First-principles data

Compound; Space group; System; Theory; Electronic density of states near the Fermi level (within about 0.2 eV) [states/eV per atom]
HfTiSi4; Amm2; (010) surface, 7.2 Å film; PBE; 0.701